First-principles data

amorphous MoO3 with 4.1 OH per nm² (a model of molybdenum's native oxide), reaction O-H* + Ru(tmm)(CO)3 → O-Ru(CO)3(tmm·H)* (Ru(tmm)(CO)3 = tricarbonyl(trimethylenemethane)ruthenium) at a full inhibitor layer of bis(dimethylamino)dimethylsilane (bound by SiMe2(NMe2)2 + H* → SiC4H12N* + C2H7N; 2.0 per nm²), 1.46 nm² cell, gas at 10 Pa by transition-state theory on r²SCAN+rVV10 (remark: not checked against measurements; a structure isn't fully relaxed; from a constrained structure, not a true saddle; one patch of a glass that a learned potential made; the product can fall back, so it assumes a further step that takes 1 s; with estimated vibrations) → log10 of the net rate per site in s⁻¹ at 150 °C, for this reaction in the absence of competing ones -13.6, log10 of the net rate per site in s⁻¹ at 250 °C, for this reaction in the absence of competing ones -13.6, log10 of the net rate per site in s⁻¹ at 350 °C, for this reaction in the absence of competing ones -13.5